Simulation summary

wurtzite GaN (P6₃mc), Rh_Ga, charge +1, spin 1/2, about C1 symmetry, nucleus: Ga with 4 N at 1.93 to 1.97 Å, 3.19 Å from the atom with the most spin / DFT-HSE06 (remark: the isotropic part lacks core polarization) / ⁶⁹Ga isotropic hyperfine coupling: -23.4 MHz / ⁶⁹Ga anisotropic hyperfine parameter b (A∥ = a + 2b): -0.95 MHz